With hybrid DFT (HSE06), we obtain for chlorine substituting for oxygen in amorphous InGaZnO4 generated with a cooling rate of 270 K/ps (site: O, original first shell: 3 Zn at 1.89/1.95/2.10 Å + 1 In at 2.17 Å) (remark: a learned potential made the glass; not checked against measurements; one site in one model; includes a lasting rearrangement of the glass) a (-1/+1) CTL below the CBM of -0.35 eV.
Calculations on O interstitial in 1:1:2 (In:Ga:Zn) amorphous In-Ga-Zn oxide (site of a peroxide dumbbell at defect charge 0, one O lying 1.94 Å from Ga and 1.98 and 2.24 Å from two Zn, its partner 2.09 and 2.22 Å from two Zn) with HISS (remark: a learned potential made the glass; not checked against measurements, and a related check on crystals missed; a single hole may be bound too weakly; one site in one model) yield a (-1/0) CTL below the CBM of 0.94 eV, a (-2/-1) CTL below the CBM of 2.13 eV, a (-1/0) CTL above the VBM of 2.43 eV and a (-2/-1) CTL above the VBM of 1.24 eV.
With HISS, we obtain for a substitutional nitrogen impurity (N_O) in amorphous In-Ga-Zn-O of composition In:Ga:Zn = 3:1:2 (on a fourfold-coordinated O site with In neighbors at 2.08, 2.16, 2.20 and 2.28 Å in the defect-free host) (remark: a learned potential made the glass; not checked against measurements, and a related check on crystals missed; a single hole may be bound too weakly; one site in one model) a (0/+1) CTL below the CBM of 1.75 eV, a (-1/0) CTL below the CBM of 1.44 eV, a (0/+1) CTL above the VBM of 1.47 eV and a (-1/0) CTL above the VBM of 1.78 eV.
With DD-PBE0, we obtain for a substitutional fluorine impurity (F_O) in amorphous In-Ga-Zn-O of composition In:Ga:Zn = 4:2:3 (site: O, original first shell: 3 Zn at 1.92/1.99/2.00 Å + 1 In at 2.17 Å) (remark: a learned potential made the glass; not checked against measurements; one site in one model; includes a lasting rearrangement of the glass) a (-1/+1) CTL below the CBM of -0.25 eV.